We ran vdW-DF2 on HfI₄ on O-terminated TiN(111), with a full O layer occupying the next N layer's sites (coverage 1.08 per nm², reacted: split into HfI3 (on O and Ti) and I (on Ti), 1 Hf-I bond opened) (remark: not checked against measurements; an idealized termination; other products may be lower) and found that its reactive chemisorption energy, gas-phase reference (negative = exothermic) is -1.79 eV.
We ran ωB97M-V//r²SCAN+rVV10 on InMe3 adsorbed on Ge(100)-(2×1), with one OH and one H on each dimer, and every OH on the same side of the row (coverage 0.78 per nm², reacted: split into InC2H6 (on O) and CH3 (on Ge), 1 In-C bond opened) (remark: not checked against measurements; other products may be lower) and found that its reactive chemisorption energy, gas-phase reference (negative = exothermic) is -1.57 eV.
We ran rev-vdW-DF2 on GeH₄ adsorbed on the bare (0001) facet of Ru (coverage 0.99 per nm², reacted: split into GeH (on Ru) and 3 × H (on Ru), 3 Ge-H bonds opened) (remark: the same calculation in r2SCAN+rVV10 missed its lab check) and found that its reactive chemisorption energy, gas-phase reference (negative = exothermic) is -3.77 eV.
We ran r²SCAN+rVV10 on HI precursor or reactant on an unpassivated α-Al₂O₃(0001) surface (coverage 0.73 per nm², reacted: split into I (on Al) and H (on O), 1 I-H bond opened) (remark: not checked against measurements; other products may be lower) and found that its reactive chemisorption energy, gas-phase reference (negative = exothermic) is -2.15 eV.
When clean MgO(100) with adsorbed HF (coverage 0.71 per nm², reacted: split into F (on Mg) and H (on O), 1 F-H bond opened) is calculated with rev-vdW-DF2//r²SCAN+rVV10 (remark: not checked against measurements), the reactive chemisorption energy, gas-phase reference (negative = exothermic) is -0.98 eV.
When HfCp(NMe2)3 adsorbed on hydroxylated wurtzite ZnO(10-10), with 3.0 terminal OH, 3.0 bridging OH and 3.0 H2O per nm² (coverage 0.75 per nm², reacted: HfC11H24N3 (with H from the surface, on O)) is calculated with r²SCAN+rVV10 (remark: not checked against measurements; other products may be lower), the reactive chemisorption energy, gas-phase reference (negative = exothermic) is -1.50 eV.
When MoOCl₄ on clean Si(100)-p(2×2) with buckled dimers (coverage 0.85 per nm², reacted: split into MoOCl2 (on Si) and 2 × Cl (on Si), 2 Mo-Cl bonds opened) is calculated with ωB97M-V//r²SCAN+rVV10 (remark: the same calculation in r2SCAN+rVV10 missed its lab check; other products may be lower), the reactive chemisorption energy, gas-phase reference (negative = exothermic) is -6.32 eV.
When Si₂Cl₆/hydroxylated m-HfO₂(1̄11), OH density 2.3 nm⁻² terminal and 2.3 nm⁻² bridging (coverage 0.76 per nm², reacted: split into Si2Cl5 (on Hf and O) and Cl (on Hf), 1 Si-Cl bond opened) is calculated with RPBE-D3//r²SCAN+rVV10 (remark: not checked against measurements; other products may be lower), the reactive chemisorption energy, gas-phase reference (negative = exothermic) is -2.03 eV.
We ran RPBE-D3//r²SCAN+rVV10 on SiCl4 adsorbed on fluorinated β-Ga2O3(010), with 2.9 terminal F and 8.7 bridging F per nm² (coverage 0.73 per nm², reacted: split into SiCl3 (on F) and Cl (on Ga), 1 Si-Cl bond opened) (remark: not checked against measurements; the surface is metastable, as it has a lower form; other products may be lower) and found that its reactive chemisorption energy, gas-phase reference (negative = exothermic) is -1.02 eV.
When MeOH adsorbed on bare β-Si3N4(0001) (coverage 0.67 per nm², reacted: split into CH3O (on Si) and H (on N), 1 O-H bond opened) is calculated with r²SCAN+rVV10 (remark: not checked against measurements; the surface is metastable, as it has a lower form), the reactive chemisorption energy, gas-phase reference (negative = exothermic) is -3.98 eV.
We ran RPBE-D3//r²SCAN+rVV10 on acetylacetone (enol) adsorbed on amorphous SiO2 with 4.1 Si-CH3 per nm² (coverage 0.69 per nm², reacted: C6H11O2 (with CH3 from the surface, on Si), 1 O-H bond opened and 1 C-C and 1 O-H bonds formed) (remark: not checked against measurements; one small patch, and a learned potential made the glass; other products may be lower) and found that its reactive chemisorption energy, gas-phase reference (negative = exothermic) is -1.12 eV.
When hydroxylated monoclinic ZrO₂(1̄11) (4.5 bridging OH per nm²) with adsorbed CF (coverage 0.75 per nm², reacted: split into CO (with O from the surface, on Zr) and F (on Zr), 1 C-F bond opened) is calculated with RPBE-D3//r²SCAN+rVV10 (remark: not checked against measurements; other products may be lower), the reactive chemisorption energy, gas-phase reference (negative = exothermic) is -3.46 eV.
When GeH₄ adsorbed on the bare (110) facet of Mo (coverage 0.89 per nm², reacted: split into GeH (on Mo) and 3 × H (on Mo), 3 Ge-H bonds opened) is calculated with vdW-DF2 (remark: the same calculation in r2SCAN+rVV10 missed its lab check), the reactive chemisorption energy, gas-phase reference (negative = exothermic) is -3.09 eV.
When SiH2 adsorbed on bare W(110) (coverage 0.88 per nm², reacted: split into Si (on W) and 2 × H (on W), 2 Si-H bonds opened) is calculated with vdW-DF2 (remark: the same calculation in r2SCAN+rVV10 missed its lab check; other products may be lower), the reactive chemisorption energy, gas-phase reference (negative = exothermic) is -4.03 eV.
We ran r²SCAN+rVV10 on AlCl₃ adsorbed on the bare (110) facet of Ta (coverage 0.81 per nm², reacted: split into Al (on Ta) and 3 × Cl (on Ta), 3 Al-Cl bonds opened) (remark: this method missed its lab check; counts from the monomer, though the vapour can be largely dimers) and found that its reactive chemisorption energy, gas-phase reference (negative = exothermic) is -5.09 eV.
We ran RPBE-D3//r²SCAN+rVV10 on GaEt3 adsorbed on bare amorphous InGaZnO4 (coverage 0.86 per nm², reacted: split into GaC4H10 (on O) and C2H5 (on Ga), 1 Ga-C bond opened) (remark: not checked against measurements; one small patch, and a learned potential made the glass; other products may be lower) and found that its reactive chemisorption energy, gas-phase reference (negative = exothermic) is -2.62 eV.
When CF₂/Si₀.₅Ge₀.₅(100) with OH bonded to the dimer Si and H bonded to the dimer Ge, alternating from side to side along the row (coverage 0.82 per nm², reacted: its C on 1 Ge and 1 Si, inserted into a surface bond, and in the surface 1 Ge-Si bond opened) is calculated with HSE06-D3//r²SCAN+rVV10 (remark: not checked against measurements; one random arrangement of the alloy; other products may be lower), the reactive chemisorption energy, gas-phase reference (negative = exothermic) is -2.46 eV.
We ran rev-vdW-DF2 on N₂O on an initially clean (111) surface of CoSi₂, topmost layers Si-Co-Si (coverage 0.91 per nm², reacted: split into N2 (on Co) and O (on Si), 1 N-O bond opened) (remark: not checked against measurements; other products may be lower) and found that its reactive chemisorption energy, gas-phase reference (negative = exothermic) is -3.18 eV.
When SiH4 adsorbed on bare NiSi(010), in the setting Pnma, whose b is the shortest axis (coverage 0.89 per nm², reacted: split into SiH3 (on Ni and Si) and H (on Si), 1 Si-H bond opened) is calculated with RPBE (remark: not checked against measurements; the thin slab distorts; the surface is metastable, as it has a lower form; other products may be lower), the reactive chemisorption energy, gas-phase reference (negative = exothermic) is -0.82 eV.
We ran r²SCAN+rVV10 on octafluorocyclobutane adsorbed on bare Ti(0001) (coverage 0.84 per nm², reacted: split into 6 × F (on Ti) and C4F2 (on Ti), 6 C-F bonds opened) (remark: this method missed its lab check; the slab's magnetism is unchecked; the slab's magnetism is probably much exaggerated; other products may be lower) and found that its reactive chemisorption energy, gas-phase reference (negative = exothermic) is -21.23 eV.
When BuOH adsorbed on bare θ-TaN(0001), ending in Ta (coverage 1.12 per nm², reacted: split into C4H9O (on Ta) and H (on Ta), 1 O-H bond opened) is calculated with vdW-DF2 (remark: the same calculation in r2SCAN+rVV10 missed its lab check; the surface is metastable, as it has a lower form; other products may be lower), the reactive chemisorption energy, gas-phase reference (negative = exothermic) is -3.32 eV.
When NO on unpassivated C54-TiSi₂(001) (coverage 0.64 per nm², reacted: split into N (on Si and Ti) and O (on Si and Ti), 1 N-O bond opened) is calculated with RPBE (remark: not checked against measurements; the thin slab distorts; the surface is metastable, as it has a lower form; other products may be lower), the reactive chemisorption energy, gas-phase reference (negative = exothermic) is -5.62 eV.
We ran r²SCAN+rVV10 on AlEt3 adsorbed on Ir(111), with a quarter layer of O in fcc hollows (2×2) (coverage 0.98 per nm², reacted: split into AlC4H10 (on Ir and O) and C2H5 (on O), 1 Al-C bond opened) (remark: not checked against measurements; counts from the monomer, though the vapour can be largely dimers; other products may be lower) and found that its reactive chemisorption energy, gas-phase reference (negative = exothermic) is -4.24 eV.
When AlMe2Cl adsorbed on GaN(0001), with three Cl for every four top Ga atoms (coverage 0.95 per nm², reacted: split into AlCH3Cl2 (with Cl from the surface, unbound) and CH3 (on Ga), 1 Al-C bond opened) is calculated with rev-vdW-DF2//r²SCAN+rVV10 (remark: not checked against measurements; the slab has an unscreened polarization field; counts from the monomer, though the vapour can be largely dimers; other products may be lower), the reactive chemisorption energy, gas-phase reference (negative = exothermic) is -0.82 eV.